{"compound": "MnGe5Ta2O16", "space_group": "Pmmm", "method": "a learned potential, on a structure that the potential relaxed and DFT didn't", "volume by a learned potential, on a structure that it relaxed and DFT didn't [Å³ per atom]": 10.08, "formation energy by a learned potential, on a structure that it relaxed and DFT didn't [eV per atom]": -2.253, "energy above rivals by a learned potential, on a structure that it relaxed and DFT didn't [meV per atom]": 102}
{"compound": "Ni2BeB2", "space_group": "P-3m1", "method": "a learned potential, on a structure that the potential relaxed and DFT didn't", "volume by a learned potential, on a structure that it relaxed and DFT didn't [Å³ per atom]": 8.65, "formation energy by a learned potential, on a structure that it relaxed and DFT didn't [eV per atom]": 0.088, "energy above rivals by a learned potential, on a structure that it relaxed and DFT didn't [meV per atom]": 376}